With DFT-LDA, we obtain for Sr2MgPbS4 (P2/m, No. 10) a directional harmonic mean hole mass ⟨1/m_h*⟩⁻¹ of 0.527 m_e.
Calculations on CuAu-ordered GaAlN2 with PET-MAD-S 1.6+D3(BJ) (machine-learned potential) yield a ΔH_f of -1.20 eV atom⁻¹.
Calculations on NbRhCu4 (F-43m, No. 216) with MACE-MPA-0 (machine-learned potential) (remark: without LO-TO splitting) yield a top zone-centre optical mode of 323 cm-1.
Calculations on ZrAgGa2 (P4/mmm, No. 123) (at 4.5 GPa) with hybrid DFT (HSE06) yield a calculated energy gap of 0.00 eV.
With rVV10, we obtain for SnZnSe2 (R3m) (at 4 GPa) (remark: without LO-TO splitting) a top zone-centre optical mode of 239 cm-1.
Calculations on MoZn2Al (P4/mmm) (+1.5% shear strain between [100] and [001]) with HISS yield an electronic density of states near the Fermi level (within about 0.2 eV) of 0.329 states/eV per atom, a mean Fermi speed of 6.049 10⁵ m/s, a strain energy per atom of 1.235 meV/atom and a shear stress σ_s of 1.857 GPa.
With SG4, we obtain for K3TeH (Pm-3m, No. 221) a ΔH_f of -0.63 eV atom⁻¹.
With hybrid DFT (HSE06), we obtain for ZrPdNiSn (F-43m, No. 216) a volume per atom of 16.6 A^3/atom.
With hybrid DFT (HSE06), we obtain for Ba3SrC8 (C2, No. 5) (+3.6% shear strain between [100] and [010]) a calculated lowest direct bandgap of 3.575 eV, a strain energy per atom of 2.507 meV/atom and a shear stress σ_s of 0.983 GPa.
With LDA+U, we obtain for LiFeO6Cl (P312, No. 149) a volume per atom of 9.2 A^3/atom.
Calculations on VWTaRu (F-43m, No. 216) with DFT (r2SCAN) yield a D_calc of 14.17 g/cm^3, an average nearest-neighbor distance ⟨d_NN⟩ of 2.699 Å, a lattice constant a of 6.233 Å and an average of the 8 shortest interatomic distances from the Ta site of 2.699 Å.
Calculations on TaO (R-3m, No. 166) (at 4 GPa) with SCAN yield an electronic density of states near the Fermi level (within about 0.2 eV) of 0.392 states/eV per atom and a mean Fermi speed of 8.350 10⁵ m/s.
With DFT (PBEsol), we obtain for LaZrPt2Ge2 (P-3m1, No. 164) (remark: without LO-TO splitting) a top zone-centre optical mode of 220 cm-1.
Calculations on K2SrMgBi2 (P-4m2, No. 115) with hybrid DFT (HSE06) yield a calculated lowest direct bandgap of 1.007 eV.
Calculations on Rb2ZnF6 (Fm-3m) with vdW-DF-cx yield a Hill shear modulus of 7.09 GPa, a Young's modulus E in the Hill approximation of 18.78 GPa, an elastic constant C11 of 25.39 GPa, an elastic constant C12 of 14.05 GPa, an elastic constant C44 of 8.23 GPa and a Poisson's ratio (Voigt–Reuss–Hill average) of 0.325.
With SevenNet-0 (machine-learned potential), we obtain for AlSbF6 (C2/m) a volume per atom of 15.6 A^3/atom.
With LAK, we obtain for Rb2VMnF6 (Fm-3m, No. 225) a calculated energy gap of 2.28 eV.
Calculations on Ca2SrTi2O7 (I4/mmm, No. 139) with AM05 yield an electron effective mass of 0.57 m_e.
With DFT (r2SCAN), we obtain for WTiSi (Pmmn, No. 59) a ΔH_f of -0.48 eV atom⁻¹.
With PBEsol+SOC, we obtain for HfNbMoN3 (P312, No. 149) an electronic density of states near the Fermi level (within about 0.4 eV) of 0.249 states/eV per atom.
Calculations on Zn2CdS2Se (Cmc21) with DFT (PBEsol) yield an average high-frequency dielectric constant of 6.557 and a static refractive index n(0) averaged over directions of 2.561.
With r2SCAN+SOC, we obtain for BaNi2As2 (P-3m1, No. 164) a volume per atom of 20.5 A^3/atom.
Calculations on Ti6TaSiC4 (P-6m2, No. 187) with PET-MAD-S 1.6 (machine-learned potential) yield a lowest optical phonon frequency at Γ (imaginary shown as negative) of 40.48 cm-1.
With WC, we obtain for Sr2Ga2Al2TeS7 (Cm, No. 8) a ΔH_f of -1.25 eV atom⁻¹.